Crystal	Symmetry	Case	Theory	Remark	Result
Na2ScH5	P4/mmm	-	DFT-PBEsol	-	calculated bandgap 1.21 eV
BrCl$_3$Sn	Pmn2$_1$	at 1 GPa	HSE06+D3	-	distance from Cl to its farthest first-shell neighbor 2.291 Å; dilatation ΔV/V -14.20 %
Mn2V3AlS8	R-3m	on the lattice of Mn2Cr3AlS8	r²SCAN+rVV10	-	maximum local spin moment 4.183 μ_B
Al$_2$AsGaSb$_2$	I4mm	-	DFT-r2SCAN	-	near-Fermi-level density of states (DOS, window half-width ≈ 0.2 eV) 0.480 states/eV per atom
AlMo$_4$TiW$_2$	R3m	+2% uniaxial strain along [0001], other dimensions held	EAM (force field)	-	energy difference ΔE with respect to the unstrained lattice 6.477 meV/atom; uniaxial tensile stress (negative in compression) 6.268 GPa
Ti3AlN	Pm-3m	+3.6% uniaxial strain along [001]	DFT-PBEsol	doubtful	energy difference ΔE with respect to the unstrained lattice 4.401 meV/atom
W3Pt	Pm-3n	+2% biaxial strain in the (001) plane	DFT-r2SCAN	-	average volume per atom 16.2 Å³ per atom
Mo5Co	Cmmm	-	DFT-PBEsol	-	near-Fermi-level density of states (DOS, window half-width ≈ 0.2 eV) 1.030 states/eV per atom; spin polarization around the Fermi energy -11.22 %; maximum local spin moment 1.339 μ_B
MnNi6Cd	P4/mmm	-	DFT-PBEsol	-	near-Fermi-level density of states (DOS, window half-width ≈ 0.2 eV) 1.180 states/eV per atom; spin polarization around the Fermi energy -18.71 %; maximum local spin moment 3.019 μ_B; E$_{MAE}$ (easy axis > 0) 0.032 meV/atom; K$_{MCA}$ (> 0 for an easy axis) 0.439 MJ/m³; local orbital moment on the most magnetic species 0.015 μ_B
C$_4$H$_7$N$_3$Te$_2$	P2$_1$/c	-	r²SCAN+rVV10	doubtful: the cells may differ in a second way, such as a distortion that only some of them made, so their differences needn't come from the stated change	average volume per atom 13.2 Å³ per atom
Ba$_2$BiH	P4/nmm	-	PET-OMat-S (machine-learned potential)	-	incompressibility 27 GPa
MoNbS$_4$	P$\bar{6}$m2	-	PBEsol+DMFT	-	calculated bandgap 0.00 eV
CGaMo$_2$ MAX phase	-	-	MS0	-	average volume per atom 13.1 Å³ per atom
CHfMgNb	P2/m	-	DFT-HSE06	-	near-Fermi-level density of states (DOS, window half-width ≈ 0.2 eV) 0.473 states/eV per atom; modulus of rigidity (Hill average) 62.80 GPa; E$_{Hill}$ 156.5 GPa; VRH Poisson's ratio 0.246; longitudinal sound velocity v$_l$ (polycrystalline) 4.968 km/s; polycrystalline transverse sound velocity 2.883 km/s
NiSeTl	C2/m	-	HISS	-	calculated bandgap 0.00 eV
AsCaRh	P2$_1$3	-	DFT-HSE06	-	near-Fermi-level density of states (DOS, window half-width ≈ 0.4 eV) 0.226 states/eV per atom
Zn3InAlSe6	R3	-	DFT-r2SCAN	-	CBM effective mass 0.17 m₀
Mg4LaIn3	P4/mmm	-	HISS	-	incompressibility 47 GPa
antiperovskite La3InO	Pm-3m	-	DFT-HSE06	-	near-Fermi-level density of states (DOS, window half-width ≈ 0.2 eV) 0.325 states/eV per atom
MgPb$_3$S$_4$	P4/mmm	-	MS-B86bl	-	hole effective mass m$_h$* harmonically averaged over directions 0.142 m₀
TiAg	I41/amd	-	PBEsol+SOC	-	magnetic moment per atom 0.68 μB per atom
Ag$_3$InO$_8$P$_2$	C2/m	-	DFT-r2SCAN	-	hole effective mass m$_h$* harmonically averaged over directions 3.359 m₀
NbAg3	Fm-3m	-	DFT-HSE06	-	calculated bandgap 0.00 eV
ordered Zn$_{0.5}$Hg$_{0.5}$S$_{0.5}$Se$_{0.5}$	P3m1	-4.5% biaxial strain in the (10-10) plane	MACE-MPA-0+D3(BJ) (machine-learned potential)	-	energy difference ΔE with respect to the unstrained lattice 28.24 meV/atom; ⟨σ$_∥$⟩ (tension positive) -4.032 GPa